crystal	space group	theory	DOS(E_F) (with SOC) [per eV per atom]
FePt6Ga	P4/mmm	DFT (r2SCAN)	0.73
Ba3Au4Sb4	C2/m	r²SCAN+rVV10	0.19